c-[C(C(CH2)(CH3))CHCHC(CH3)CHCH]* + O* → c-[C(C(CH)(CH3))CHCHC(CH3)CHCH]* + OH* on Ru(10-11) / harmonic transition-state theory on optB88-vdW//rev-vdW-DF2 (remark: the same calculation in rev-vdW-DF2 missed its lab check on barriers) / log10 of the forward rate constant in s⁻¹ (200 °C, per site at unit coverages): -0.6 / log10 of the forward rate constant in s⁻¹ (300 °C, per site at unit coverages): 1.8 / log10 of the forward rate constant in s⁻¹ (400 °C, per site at unit coverages): 3.5 / log10 of the backward rate constant in s⁻¹ (300 °C, per site at unit coverages): 4.6
MoO2F2(ads) → MoOF2(ads) + O(ads) on the Mo(110) surface / harmonic transition-state theory on RPBE//rev-vdW-DF2 (remark: it probably has a faster way to split) / log10 of the forward rate constant in s⁻¹ (200 °C): 10.8 / log10 of the forward rate constant in s⁻¹ (300 °C): 11.2 / log10 of the forward rate constant in s⁻¹ (400 °C): 11.4 / log10 of the backward rate constant in s⁻¹ (300 °C, per site at unit coverages): 7.5 / log10 of the reaction probability per collision from the gas (300 °C): 0.0
SiH3Br(a) → SiH2Br(a) + H(a) step on the C49-TiSi2(021) slab terminated by Si (bulk cell with a < c < b) / harmonic transition-state theory on rev-vdW-DF2 (remark: this method missed its lab check on barriers; the saddle has no imaginary mode on a rigid slab) / log10 of the forward rate constant in s⁻¹ (200 °C): 12.5 / log10 of the forward rate constant in s⁻¹ (300 °C): 12.4 / log10 of the forward rate constant in s⁻¹ (400 °C): 12.4 / log10 of the backward rate constant in s⁻¹ (300 °C, per site at unit coverages): 3.1 / log10 of the reaction probability per collision from the gas (300 °C): -1.1
reaction cod* → cyclo[CCH2CH2CHCHCH2CH2CH]* + H* on Ir(111), cod: 1,5-cyclooctadiene / harmonic transition-state theory on r²SCAN+rVV10//rev-vdW-DF2 (remark: the same calculation in rev-vdW-DF2 missed its lab check on barriers) / log10 of the forward rate constant in s⁻¹ (200 °C): 13.0 / log10 of the forward rate constant in s⁻¹ (300 °C): 12.9 / log10 of the forward rate constant in s⁻¹ (400 °C): 12.9 / log10 of the backward rate constant in s⁻¹ (300 °C, per site at unit coverages): 7.9 / log10 of the reaction probability per collision from the gas (300 °C): 0.0
H–N bond cleavage in adsorbed NH on Rh(211), leaving H* and N* / harmonic transition-state theory on r²SCAN+rVV10//rev-vdW-DF2 (remark: the same calculation in rev-vdW-DF2 missed its lab check on barriers; the slab's lower magnetic state isn't used) / log10 of the forward rate constant in s⁻¹ (200 °C): 3.2 / log10 of the forward rate constant in s⁻¹ (300 °C): 5.0 / log10 of the forward rate constant in s⁻¹ (400 °C): 6.2 / log10 of the backward rate constant in s⁻¹ (300 °C, per site at unit coverages): 1.9